Calculated properties

According to MACE-MPA-0 (machine-learned potential), TlInO2 [Ima2] has a Hill-averaged shear modulus G_H of 17.69 GPa, an E_VRH of 45.80 GPa, a ν_H of 0.295, a longitudinal sound velocity v_l (polycrystalline) of 2.873 km s⁻¹, a polycrystalline transverse sound velocity of 1.550 km s⁻¹ and a θ_D from elastic constants of 190.4 K.

According to PET-OMAD-S (machine-learned potential), V3Al [Cmcm] has a Hill-averaged shear modulus G_H of 71.19 GPa, an E_VRH of 185.4 GPa, a ν_H of 0.302, a longitudinal sound velocity v_l (polycrystalline) of 6.729 km s⁻¹, a polycrystalline transverse sound velocity of 3.584 km s⁻¹ and a θ_D from elastic constants of 501.1 K.

At the PET-OMat-S (machine-learned potential) level, RuNi4 [Immm] shows a Hill-averaged shear modulus G_H of 95.29 GPa, an E_VRH of 249.0 GPa, a ν_H of 0.306, a longitudinal sound velocity v_l (polycrystalline) of 5.910 km s⁻¹, a polycrystalline transverse sound velocity of 3.123 km s⁻¹ and a θ_D from elastic constants of 461.6 K.

According to PET-OMat-S (machine-learned potential), BiFe2F9 [P321] (remark: not the ground state; doubtful: it relaxed to a cell whose proportions differ from the given one's by over 8%) has a Hill-averaged shear modulus G_H of 19.49 GPa, an E_VRH of 39.78 GPa, a C11 of 25.77 GPa, a C12 of -7.76 GPa, a C13 of 15.92 GPa and a C33 of 76.18 GPa.

According to SevenNet-0 (machine-learned potential), CrS (chromium(II) sulfide) [P63/mmc] (remark: not the ground state) has a Hill-averaged shear modulus G_H of 39.79 GPa, an E_VRH of 100.3 GPa, a C11 of 118.6 GPa, a C12 of 64.20 GPa, a C13 of 27.12 GPa and a C33 of 152.3 GPa.

According to PET-MAD-S 1.6 (machine-learned potential), Zr5Bi4 [P63/mcm] has a Hill-averaged shear modulus G_H of 39.59 GPa, an E_VRH of 104.1 GPa, a C11 of 153.2 GPa, a C12 of 71.76 GPa, a C13 of 57.77 GPa and a C33 of 160.4 GPa.

According to DFT (PBEsol), LuHOSe [P21/m] has a Hill-averaged shear modulus G_H of 28.88 GPa, an E_VRH of 76.28 GPa, a ν_H of 0.321, a longitudinal sound velocity v_l (polycrystalline) of 3.880 km s⁻¹ and a polycrystalline transverse sound velocity of 1.993 km s⁻¹.

According to PET-OMAD-S (machine-learned potential), RbLiZnTe2 [I-4m2] has a Hill-averaged shear modulus G_H of 13.27 GPa, an E_VRH of 33.45 GPa, a C11 of 53.78 GPa, a C12 of 8.85 GPa, a C13 of 12.93 GPa and a C33 of 35.00 GPa.